DFT results

r2SCAN with HSE06 band edges predicts that an O_i center in monoclinic ScVO8Se2 (space group P21/c, monoclinic) (growth conditions giving the lowest defect formation energy) (remark: further charges may be stable) has a formation energy (E_F = E_g/2) of 1.45 eV.

r2SCAN+rVV10 predicts that the (22-1) surface of C12H16CaK2N12O16 (space group C2/m) (ending in HO (out of HON) over H (out of C2H2ON), CN (out of CHN), HO2, half a plane of K2C2, HON, H (out of CHN), C2HON (out of C2H2ON), N (out of HON) and CHON) has an outward displacement of the outermost O atoms relative to the slab centre of -0.27 Å and an outward displacement of the outermost H atoms relative to the slab centre of 0.08 Å.

r2SCAN with HSE06 band edges predicts that a Pm_La center in monoclinic La5O2NS4 (space group C2/m, monoclinic) (lattice site 4i, frac. coords [0.08, 0, 0.59]) has a number of unpaired electrons outside 4f shells in charge state +1 of 1 and a number of unpaired electrons outside 4f shells in charge state 0 of 0.00.

r2SCAN+rVV10 with HSE06 band edges gives Sm on Cd's site in zinc-blende CdSe (space group F-43m) (remark: 4f levels left out) a (+1/0) thermodynamic transition level above the valence band edge of 1.51 eV and a donor ionization energy (+1/0) of 0.01 eV.